Task: estimate the DD-PBE0 on HSE06 geometries result for interstitial Ru in diamond cubic Si in Fd-3m (charge +1, spin 1/2, about D2d symmetry, nucleus: Si with 4 Si at 2.35 to 2.38 Å and 1 Ru at 2.77 Å, 2.77 Å from the atom with the most spin, mean of 2 alike).
Answer: integrated spin magnetization in the atom's Voronoi volume 0.023 electrons